Simulation summary

MgGeSb$_2$ (I$\bar{4}$2d, no. 122)
functional: PBEsol
cell volume per atom: 31.1 A^3/atom